According to PBEsol, the (100) surface of LaFeGe3 [I4mm] (4.3 Å film) has an electronic density of states near the Fermi level (within about 0.2 eV) of 0.785 states/eV per atom, a spin polarization around the Fermi energy of -51.47 % and a largest single-site spin moment (m_max) of 2.129 Bohr magnetons.
At the SCAN+rVV10 level, the (100) surface of beryllium zinc sulfide BeZnS2 [Pna2_1] (film thickness 6.2 Å) shows an ionization potential of 6.55 eV.
At the HSE06 level, platinum substituting for palladium (PtPd) in strontium palladium zinc germanide SrPdZnGe2 [I-4m2] (on 1 of 5 sublattice sites) shows an electronic density of states near the Fermi level (within about 0.4 eV) of 0.269 states/eV per atom.
At the r²SCAN+D3(BJ) level, a two-dimensional (2D) nanosheet of zirconium tantalum sulfide Zr2TaS6 [C2/m] (1 monolayer) shows a calculated band gap of 0.00 eV.
At the PBEsol level, molybdenum substituting for titanium (MoTi) in intermetallic Ti2Zn5Sn [Pbam] (on 1 of 8 sublattice sites) shows a substitutional energy of 0.98 eV.
According to PBEsol, Ni substituting for In (4-fold site) in In3S4 [Fd-3m] (8.33% Ni) has a unit-cell parameter a of 10.78 Å, a ⟨d⟩ from the doped site to its 4 NNs of 2.247 Å and a volume change per atom of -5.739 %.
According to PBEsol+DMFT, MnFe3 [I4/mmm] has a calculated band gap of 0.00 eV.
At the r2SCAN level, the (010) surface of gallium aluminum antimonide GaAl2Sb3 [Cc] (film thickness 19.5 Å) shows an ionization potential of 4.94 eV.
According to HSE06, a neutral silver monovacancy (VAg) in intermetallic Y3Pd3Ag2 [P6_3/mcm] (cell size N_atoms = 32) has an electronic density of states near the Fermi level (within about 0.4 eV) of 0.488 states/eV per atom.
According to TM, intermetallic ScTi3 [Cmcm] (remark: doubtful: it includes the strain energy of another functional's geometry) has a ΔH_f of 0.06 eV atom⁻¹.
At the LDA level, the manganese platinum selenide MnPtSe4 [C2/m] (remark: not the ground state) shows a magnetization M of 0.46 μB per atom.
At the HSE06 level, a (100) slab of yttrium aluminum oxide YAl3O6 (ca. 10 Å thick, in the ordered crystal's own setting, outermost Al sites occupied by Lu) shows an ionization potential of 2.55 eV.
At the vdW-DF2 level, neutral antisite tin on the iridium sublattice (SnIr) (4-fold site) in intermetallic BaIr2GaSn [P4/nmm] (cell size N_atoms = 30) shows an electronic density of states near the Fermi level (within about 0.4 eV) of 0.544 states/eV per atom.
At the PBEsol level, neutral antisite arsenic on the phosphorus sublattice (AsP) in Y8As4P3S [R-3m] (cell size N_atoms = 32) shows an electronic density of states near the Fermi level (within about 0.4 eV) of 0.174 states/eV per atom.
At the r2SCAN level, Ca4MgTe3S2 [Imm2] shows an average distance from Te to its 6 nearest neighbors of 3.086 Å.
According to ωB97X, the sodium lithium zinc telluride NaLiZnTe2 [P3m1] has a calculated largest spacing between adjacent energy levels near the Fermi level of 6.077 eV and a calculated electronic gap between occupied and empty levels of 6.077 eV.